Computed values

## orthorhombic ZnAs, -0.8% uniaxial strain along [010]
DFT (PBEsol) results
energy relative to the unstrained cell: 0.438 meV/atom
uniaxial stress, positive in tension: -0.919 GPa

## Cs2NaCdF6 (space group Fm-3m), +3.6% biaxial strain in the (001) plane
PET-MAD-S 1.6 (machine-learned potential) results
energy relative to the unstrained cell: 7.799 meV/atom
mean in-plane stress, positive in tension: 1.921 GPa

## Ir4Ni (space group R-3m), -3% biaxial strain in the (0001) plane, other dimensions held
PET-OMat-S (machine-learned potential) results
energy relative to the unstrained cell: 66.56 meV/atom
mean in-plane stress, positive in tension: -28.05 GPa

## rhombohedral Be2CdZn2S5 (space group R3m), +3% biaxial strain in the (11-20) plane, other dimensions held
r2SCAN+D4 results
energy relative to the unstrained cell: 19.14 meV/atom
mean in-plane stress, positive in tension: 5.218 GPa

## tetragonal In2BP3 (space group I-4m2), -2.4% biaxial strain in the (001) plane
PET-OMAD-S (machine-learned potential) results
energy relative to the unstrained cell: 9.625 meV/atom
mean in-plane stress, positive in tension: -3.292 GPa

## rhombohedral perovskite LaAlO3, +1.5% shear strain between [1-100] and [11-20]
r2SCAN+SOC results
energy relative to the unstrained cell: 0.742 meV/atom
shear stress: 1.655 GPa

## chalcopyrite ZnGeP2 (space group I-42d), +3.6% biaxial strain in the (001) plane
DFT (r2SCAN) results
energy relative to the unstrained cell: 20.55 meV/atom
mean in-plane stress, positive in tension: 4.405 GPa

## NiAs-type MgSe (space group P63/mmc), -1.5% biaxial strain in the (0001) plane
AM05 results
energy relative to the unstrained cell: 4.262 meV/atom
mean in-plane stress, positive in tension: -2.246 GPa